Task: estimate the DD-PBE0 on HSE06 geometries result for bismuth at the silicon position in β-trisilicon tetranitride (charge -2, spin 1/2, about Cs symmetry, nucleus: N with 2 Si at 1.67 Å and 1 Bi at 2.17 Å, 2.17 Å from the atom with the most spin).
Answer: isotropic ¹⁴N hfcc -1.28 MHz, ¹⁴N dipolar HFCC A_dip (A∥ = A_iso + 2A_dip) 1.18 MHz, CQ(¹⁴N) -1.51 MHz and local spin population from Voronoi analysis 0.015 electrons

Task: estimate the r²SCAN on HSE06 geometries result for silver at the aluminum position in wurtzite aluminium nitride (P63mc) (charge 0, spin 1, about C1 symmetry, nucleus: N with 3 Al at 1.88 Å and 1 Ag at 2.17 Å, 3.42 Å from the atom with the most spin) (remark: in a test radical the isotropic part was over 25% off the all-electron value).
Answer: isotropic ¹⁴N hfcc 15.6 MHz and ¹⁴N dipolar HFCC A_dip (A∥ = A_iso + 2A_dip) 9.70 MHz

Q: What does HSE06 give for a pair made of phosphorus at the silicon position and nitrogen at the oxygen position in zircon (ZrSiO4) (charge +1, spin 1/2, about Cs symmetry, nucleus: N with 1 P at 1.63 Å and 2 Zr at 2.26 to 2.33 Å, part of the defect and with the most spin)?
A: The isotropic ¹⁴N hfcc is 24.7 MHz, the ¹⁴N dipolar HFCC A_dip (A∥ = A_iso + 2A_dip) is 38.6 MHz, the CQ(¹⁴N) is 5.41 MHz, the EFG asymmetry parameter η is 0.71, the local spin population from Voronoi analysis is 0.842 electrons and the atomic s spin population ρs (PAW sphere) is 0.019 electrons.

Q: What does r²SCAN on HSE06 geometries give for potassium at the gallium position in hexagonal gallium mononitride (charge -1, spin 1/2, about Cs symmetry, nucleus: N with 4 Ga at 1.93 to 1.96 Å, 2.81 Å from the atom with the most spin, mean of 2 alike) (remark: in a test radical the isotropic part was over 25% off the all-electron value)?
A: The isotropic ¹⁴N hfcc is 5.45 MHz and the ¹⁴N dipolar HFCC A_dip (A∥ = A_iso + 2A_dip) is 2.59 MHz.

Q: What does HSE06 give for Mg on B's site next to O on N's site in h-BN (P63/mmc) (at the measured lattice, charge -1, spin 1/2, about Cs symmetry, nucleus: N with 3 B at 1.45 to 1.50 Å, 4.05 Å from the atom with the most spin, mean of 2 alike)?
A: The isotropic ¹⁴N hfcc is 1.21 MHz, the ¹⁴N dipolar HFCC A_dip (A∥ = A_iso + 2A_dip) is 0.18 MHz, the CQ(¹⁴N) is 0.49 MHz, the EFG asymmetry parameter η is 0.56, the local spin population from Voronoi analysis is 0.003 electrons and the site-projected net spin of p character (PAW sphere) is 0.001 electrons.

Q: What does r²SCAN on HSE06 geometries give for a pair made of nitrogen at the oxygen position and lithium at the gallium position in monoclinic gallium sesquioxide (charge +2, spin 1/2, on the Ga site with 4 O at a mean 1.84 Å and the O site with 3 Ga at a mean 1.87 Å, about C1 symmetry, nucleus: N with 2 O at 1.33 to 1.34 Å, 1 Ga at 2.06 Å and 1 Li at 2.15 Å, part of the defect and with the most spin) (remark: in a test radical the isotropic part was over 25% off the all-electron value)?
A: The isotropic ¹⁴N hfcc is 56.3 MHz and the ¹⁴N dipolar HFCC A_dip (A∥ = A_iso + 2A_dip) is 34.4 MHz.

Q: What does r²SCAN on HSE06 geometries give for a pair made of nitrogen at the oxygen position and nitrogen at the oxygen position in indium gallium zinc oxide (InGaZnO4) (P2/m) (Ga and Zn ordered in rows, charge +2, spin 1, on the O site with 2 Ga and 2 Zn at a mean 1.99 Å and the O site with 3 In and 1 Zn at a mean 2.12 Å, about C1 symmetry, nucleus: N with 1 N at 1.29 Å, 1 Zn at 2.01 Å and 1 In at 2.22 Å, part of the defect and with the most spin) (remark: the ground state is unsure; in a test radical the isotropic part was over 25% off the all-electron value)?
A: The isotropic ¹⁴N hfcc is 29.9 MHz and the ¹⁴N dipolar HFCC A_dip (A∥ = A_iso + 2A_dip) is -13.1 MHz.

Task: estimate the PBEsol on HSE06 geometries result for a pair made of nitrogen at the oxygen position and germanium at the zirconium position in m-zirconium(IV) oxide (charge 0, spin 1/2, on the O site with 3 Zr at a mean 2.09 Å, about C1 symmetry, nucleus: N with 1 Ge at 1.93 Å and 2 Zr at 2.25 to 2.28 Å, part of the defect and with the most spin) (remark: this charge is never the stable one).
Answer: isotropic ¹⁴N hfcc 19.2 MHz, ¹⁴N dipolar HFCC A_dip (A∥ = A_iso + 2A_dip) 35.6 MHz, CQ(¹⁴N) 4.91 MHz and local spin population from Voronoi analysis 0.827 electrons